First-principles data

At the LAK on r2SCAN geometries level, an O atom (bonded to 1 In, 1 Ga and 1 Zn at 1.80 to 2.19 Å) in amorphous InGaZnO4 (cooled at 3 K/ps) (defect-free, quenched sample 4) (remark: such values missed their lab check; a learned potential made the glass) shows a quadrupole coupling C_Q of ¹⁷O of -3.98 MHz.